According to HSE06, Cu2InGaSe4 (space group I-4) has an atomic volume of 23.5 Å³/atom. At the PET-OMat-S (machine-learned potential) level, NiLa₂Ge₃ (space group Pmm2, orthorhombic) shows a formation enthalpy of -0.79 eV/atom. At the r2SCAN level, Al₃GaAs₄ (space group R3m, rhombohedral) shows a unit-cell parameter a of 4.014 Å, a c-axis lattice parameter of 39.31 Å, a crystal density of 4.090 g/cm3 and a mean distance to the closest neighbouring atom of 2.457 Å. At the vdW-DF3-opt1 level, Ag₂MoWTa₄ (space group Amm2, orthorhombic) (in the unit cell of Ta₄WMoRu₂) shows an electronic DOS in a window of about ±0.2 eV centered on the Fermi energy of 0.746 states/eV per atom. According to HSE06, Al₂RhCu (space group P4/mmm, tetragonal) has an electronic DOS in a window of about ±0.4 eV centered on the Fermi energy of 0.291 states/eV per atom and a max. Γ phonon freq. (computed cell) of 329.0 cm-1. According to r2SCAN, Hg₃SSe₂ (space group P3m1, trigonal) (under 2 GPa pressure) (remark: without LO-TO splitting) has a highest optical phonon frequency at Γ of 278 cm-1. According to HISS+SOC, Al₂Ga₃In₃Sb₈ (space group R3m, rhombohedral) has a calculated energy gap of 0.39 eV. At the PBEsol level, BaPt3Ag2 (space group P6/mmm) shows a K_0 of 133 GPa. At the HSE06 level, Zn₅HgMg₂Se₈ (space group P3m1, trigonal) (-1.5% strain applied along the [11-20] axis) shows a unit-cell parameter a of 4.113 Å, a c-axis lattice parameter of 27.10 Å, a crystal density of 5.106 g/cm3, a mean distance to the closest neighbouring atom of 2.495 Å, a shortest Hg nearest-neighbour distance of 2.621 Å and a longest Hg bond length in the first coordination shell of 2.633 Å. According to HISS, Nb4TiN5 (space group Amm2) has a calculated energy gap of 0.00 eV. According to PBEsol, InGa5AlP7 (space group R3m) (on the lattice of InGa5AlAs7) (remark: without LO-TO splitting) has a highest optical phonon frequency at Γ of 394 cm-1. According to PET-OMAD-S (machine-learned potential), ZnCaSrAs₂ (space group Cmc2₁, orthorhombic) ((100) biaxial strain, ε_∥ = +1.6%, ε_⊥ = 0) (remark: without LO-TO splitting) has a highest optical phonon frequency at Γ of 246 cm-1.